DFT results

compound & space group & functional & energy at which optical absorption first reaches 10 per micrometre [eV] & reflectance at 589 nm [%] & refractive index at 589 nm & 589 nm extinction coefficient & refractive index at 193 nm & 193 nm extinction coefficient \\
\hline
C4Se6 & P21/c & mBEEF & 1.790 & 29.64 & 3.076 & 0.934 & 1.960 & 0.773 \\